Calculated properties

[HSE06] wurtzite ZnO, antimony at the zinc position (Sb_{Zn}), defect charge +2, spin magnetic moment 1 μB: Sb–O distance to the 3 nearest O neighbors = 1.98 Å, radial force constant kr between Sb and each of its 3 nearest O neighbours = 14.6 eV/Å², interatomic distance r(Sb–O) to the 4th closest O atom = 2.00 Å, Sb–O stretching force constant for the 4th nearest O atom = 13.3 eV/Å²